1. wurtzite SiGe: DFT-PBEsol calculated energy gap 0.4 eV [lab value: Si0.5Ge0.5 (alloy, amorphous): optical gap 1.45 eV (film, hydrogenated a-Si,Ge:H, about 50 at.% Ge, glow discharge, Tauc plot)]
2. Sn2Ge3SiN8 (R3m, No. 160), neutral Sn-on-Ge antisite defect, 28-atom simulation cell: DFT (LDA) calculated largest energy gap near the Fermi level 1.601 eV, calculated highest occupied to lowest unoccupied eigenvalue gap 1.601 eV
3. Mn2IrRh2PtAlGa (I212121, No. 24): DFT-HSE06 (remark: doubtful: it includes the strain energy of another functional's geometry) formation enthalpy -0.9 eV per atom
4. silver tin antimonide AgSn2Sb3 (Cc, No. 9): TM average DOS within approximately ±0.4 eV of the Fermi level 0.166 states/eV per atom
5. strontium bismuth oxide SrBiO3, (11-20)-oriented slab, around 12 Å in thickness, indices relative to the ordered structure's axes: DFT-PBEsol ionization energy 5.1 eV
6. beta-PdCu, substitutional Cr on the Cu site, 1 out of 16: DFT-r2SCAN ΔE_sub -0.2 eV
7. Sc4Au3Ge (R-3m), neutral Au vacancy (next to 3 Au, 3 Ge and 8 Sc), 32-atom cell: DFT-r2SCAN (remark: doubtful: the average over energy may be far from the value at the Fermi level itself, and can even change the other way) average DOS within approximately ±0.4 eV of the Fermi level 0.685 states/eV per atom
8. calcium titanate-type MgAl2O4, substitutional Fe on the Mg site, 1 out of 6: DFT-HSE06 (remark: doubtful) calculated largest energy gap near the Fermi level 3.942 eV
9. RbKC2O2 (Cmcm): DFT (LDA) (remark: doubtful: it includes the strain energy of another functional's geometry) formation energy referenced to the I4/mmm phases of KCO and RbCO 7.219 meV atom⁻¹
10. Ta2AuAl, (110) film, about 8 Å thick, with Sn for the outermost Al: WC work function Φ 4.5 eV
11. L12 VRh3, substitutional Sb on the Rh site, 1 out of 24: DFT-PBEsol average DOS within approximately ±0.4 eV of the Fermi level 0.822 states/eV per atom
12. Mg-Y-Zn-Al compound Mg3Y3Zn2Al (P-62m, No. 189), (10-10) facet, 19.7 Å thick film: DFT-HSE06 work function Φ 3.2 eV